{"formula": "Li2Pt(11-20)", "sg": "P6/mmm, hexagonal", "case": "8.3 Å thick", "xc": "PBE+SOC", "electronic density of states near the Fermi level (within about 0.2 eV) [states/eV per atom]": 0.309}
{"formula": "TaN", "case": "(10-10) film, about 8 Å thick", "xc": "DFT-PBE", "electronic density of states near the Fermi level (within about 0.2 eV) [states/eV per atom]": 0.375}
{"formula": "SrPtGe3", "sg": "I4mm", "xc": "DFT-PBEsol", "electronic density of states near the Fermi level (within about 0.2 eV) [states/eV per atom]": 0.320}
{"formula": "FeIr3", "sg": "Pm-3m", "xc": "DFT-PBEsol", "remark": "doubtful", "electronic density of states near the Fermi level (within about 0.2 eV) [states/eV per atom]": 1.103, "average Fermi velocity [10⁵ m/s]": 5.188}
{"formula": "ordered Ta0.5Nb0.5N(11-20)", "sg": "P-6m2, hexagonal", "case": "7.3 Å thick", "xc": "DFT-PBE", "electronic density of states near the Fermi level (within about 0.2 eV) [states/eV per atom]": 0.485}
{"formula": "B2 CoFe(110)", "sg": "Pm-3m, cubic", "case": "15.8 Å thick", "xc": "DFT-PBEsol", "electronic density of states near the Fermi level (within about 0.2 eV) [states/eV per atom]": 0.665, "spin polarisation near the Fermi level [%]": -52.71, "highest spin magnetic moment among all atomic sites [μ_B]": 2.845}
{"formula": "WFeCo2P2(100)", "sg": "Pmn2_1, orthorhombic", "case": "3.6 Å thick", "xc": "DFT-PBE", "electronic density of states near the Fermi level (within about 0.2 eV) [states/eV per atom]": 0.997, "spin polarisation near the Fermi level [%]": -29.55, "highest spin magnetic moment among all atomic sites [μ_B]": 2.266}
{"formula": "WNbO4(010)", "sg": "Cmmm, orthorhombic", "case": "3.5 Å thick", "xc": "DFT-PBEsol", "electronic density of states near the Fermi level (within about 0.2 eV) [states/eV per atom]": 0.536}
{"formula": "TiRuO4", "sg": "Cmmm, orthorhombic", "xc": "DFT-PBE", "electronic density of states near the Fermi level (within about 0.2 eV) [states/eV per atom]": 0.552, "spin polarisation near the Fermi level [%]": -38.59, "highest spin magnetic moment among all atomic sites [μ_B]": 0.769}
{"formula": "LaRhGe3", "sg": "I4mm", "case": "(100) surface, 6.7 Å film", "xc": "DFT-r2SCAN", "remark": "doubtful", "electronic density of states near the Fermi level (within about 0.2 eV) [states/eV per atom]": 0.332}
{"formula": "LaNiBN(001)", "sg": "P4/nmm, tetragonal", "case": "14.9 Å thick", "xc": "RPBE", "electronic density of states near the Fermi level (within about 0.2 eV) [states/eV per atom]": 0.555}
{"formula": "PbSnSe3", "sg": "P3m1, trigonal", "case": "isolated sheet, 2 ML", "xc": "DFT (LDA)", "electronic density of states near the Fermi level (within about 0.2 eV) [states/eV per atom]": 0.290}
{"formula": "Mo2ReS3Se3", "sg": "Cm, monoclinic", "case": "isolated sheet, 1-layer", "xc": "r2SCAN+D3(BJ)", "remark": "doubtful: the average over energy may be far from the value at the Fermi level itself, and can even change the other way", "electronic density of states near the Fermi level (within about 0.2 eV) [states/eV per atom]": 0.501}
{"formula": "Na2Li4InSb(10-10)", "sg": "R-3m, rhombohedral", "case": "4.2 Å thick", "xc": "DFT-PBE", "electronic density of states near the Fermi level (within about 0.2 eV) [states/eV per atom]": 0.272}
{"formula": "PtSn", "case": "thin film exposing the (10-10) face, thickness ~7 Å, Ge replacing the outermost Sn atoms", "xc": "DFT-PBEsol", "electronic density of states near the Fermi level (within about 0.2 eV) [states/eV per atom]": 0.449}
{"formula": "PtIn2(111)", "sg": "Fm-3m, cubic", "case": "18.7 Å thick", "xc": "DFT-PBE", "electronic density of states near the Fermi level (within about 0.2 eV) [states/eV per atom]": 0.453}